| crystal | case | method | remark | result |
|---|---|---|---|---|
| a (001) superlattice of anatase TiO2 and SiO2 | 3 and 1 cation planes in turn, stress-free, space group C2, the ideal anatase cell's axes a ≤ b | LDA | not checked against measurements | mean Ti polar displacement along the a axis 0.014 angstrom; average polar displacement of Ti along b 0.014 angstrom; c component of the average Ti polar displacement 0.000 angstrom; formal-charge ionic polarization 1.9 μC/cm2 |
| Al-doped rutile TiO2 with 2 Al replacing Ti and 1 O vacancy per 8 formula units | lowest-energy configuration found, (110) film strained 50% of the way to the RuO2 lattice, space group Cm, ideal rutile axes with a ≤ b | r²SCAN+rVV10 | not checked against measurements; undoped rutile TiO2 comes out much too soft; includes local shifts around the defects | mean Ti polar displacement along the a axis 0.037 angstrom; average polar displacement of Ti along b 0.037 angstrom; c component of the average Ti polar displacement 0.063 angstrom; formal-charge ionic polarization 13.7 μC/cm2 |
| TiO2:Mg,Sb (rutile, 1 Mg_Ti + 2 Sb_Ti in 8 f.u.) | lowest-energy configuration found, zero stress, space group Imm2, ideal rutile axes a ≤ b | PBEsol | not checked against measurements; its symmetry isn't settled; undoped rutile TiO2 comes out much too soft; includes local shifts around the defects | mean Ti polar displacement along the a axis 0.000 angstrom; average polar displacement of Ti along b 0.000 angstrom; c component of the average Ti polar displacement 0.037 angstrom |
| rutile-structured TiO2 with Ti-site Sn substitution (1 in 8 f.u.) | (110) layer lattice-matched to SnO2 by in-plane strain, Cm symmetry, axes labeled as in ideal rutile with a no longer than b | r²SCAN+rVV10 | not checked against measurements; undoped rutile TiO2 comes out much too soft; includes local shifts around the defects | mean Ti polar displacement along the a axis 0.049 angstrom; average polar displacement of Ti along b 0.049 angstrom; c component of the average Ti polar displacement 0.132 angstrom |
| perovskite SrTiO3 | (001) film at +3% biaxial strain, space group Ima2, pseudocubic axes a ≤ b | r²SCAN+rVV10 | not checked against measurements; omits the quantum motion that keeps real SrTiO3 non-polar | mean Ti polar displacement along the a axis 0.143 angstrom; average polar displacement of Ti along b 0.143 angstrom; c component of the average Ti polar displacement 0.000 angstrom |
| rutile TiO2/SiO2 (101) superlattice | P21 structure, 1/1 cation layers per period, no external stress, axes as in undistorted rutile | PBEsol | not checked against measurements; undoped rutile TiO2 comes out much too soft | mean Ti polar displacement along the a axis 0.000 angstrom; average polar displacement of Ti along b 0.122 angstrom; c component of the average Ti polar displacement 0.000 angstrom |
| rutile TiO2 with 2 Dy for Ti and 1 O vacancy in 16 formula units | lowest arrangement found, stress-free, space group P1, the ideal rutile cell's axes a ≤ b | LDA | not checked against measurements; the rutile cell is partly reconstructed; the rutile cell can't hold a distortion that may lower it; undoped rutile TiO2 comes out much too soft; includes local shifts around the defects | mean Ti polar displacement along the a axis 0.042 angstrom; average polar displacement of Ti along b 0.038 angstrom; c component of the average Ti polar displacement 0.021 angstrom |
| rutile TiO2 with 1 Mg for Ti and 1 O vacancy in 8 formula units | lowest arrangement found, (110) film clamped to the lattice of RuO2, space group P1, the ideal rutile cell's axes a ≤ b | LDA | not checked against measurements; for one orientation of the dopants; undoped rutile TiO2 comes out much too soft; includes local shifts around the defects | mean Ti polar displacement along the a axis 0.002 angstrom; average polar displacement of Ti along b 0.008 angstrom; c component of the average Ti polar displacement 0.126 angstrom |